* isolated slab with 6 metal-atom layers built from bulk P21/c HfO2 in the (001) orientation, bare: r2SCAN on r2SCAN+rVV10 geometries (remark: not checked against measurements) surface energy (mean of both faces) 1.77 J/m², energy relative to the bulk monoclinic (P21/c) phase 484.7 meV per cation, magnitude of the difference between its faces' vacuum levels 0.00 eV
* T-phase (P42/nmc) Hf0.5Zr0.5O2 (101) film with 5 layers of metal ions and vacuum on both sides, indexed on a 3.6 × 3.6 × 5.2 Å cell, Hf and Zr in alternate planes, at -1.5% biaxial strain, bare: LDA on r2SCAN+rVV10 geometries (remark: not checked against measurements) surface energy (mean of both faces, relative to the equally strained crystal) 1.30 J/m², energy relative to the bulk monoclinic (P21/c) phase without strain 442.2 meV per cation, energy of the equally strained crystal that it was cut from relative to the bulk monoclinic (P21/c) phase without strain 86.5 meV per cation, vacuum level at the polarization's positive face minus that at its negative face -0.05 eV
* T-phase (P42/nmc) ZrO2 (001) film with 12 layers of metal ions and vacuum on both sides, indexed on a 3.6 × 3.6 × 5.2 Å cell, bare: LDA on r2SCAN+rVV10 geometries (remark: not checked against measurements) surface energy (mean of both faces) 1.68 J/m², energy relative to the bulk monoclinic (P21/c) phase 280.3 meV per cation, energy of the crystal that it was cut from relative to the bulk monoclinic (P21/c) phase 54.7 meV per cation, magnitude of the difference between its faces' vacuum levels 0.00 eV